Calculated properties

formula & space group & system & functional & result \\
\hline
Hf4Sn2CN & P-3m1, No. 164 & on the lattice of Ti4Sn2CN & PBEsol & mean NN distance 2.333 angstrom; average of the 3 shortest interatomic distances from the Hf site 2.167 angstrom \\
InAg7O4 & P2/m, No. 10 & - & MACE-MPA-0 (machine-learned potential) & arithmetic mean of the Voigt and Reuss shear moduli 2.88 GPa; Hill-averaged Young's modulus 8.45 GPa \\